First-principles data

## Mn5Si3-type Y₅Si₃, species: S Se
r²SCAN results
energy given off on taking up solid S: 4.31 eV per S atom
mass that the first step takes up as S: 12.1 %
energy given off on taking up solid Se: 3.93 eV per Se atom
mass that the first step takes up as Se: 29.9 %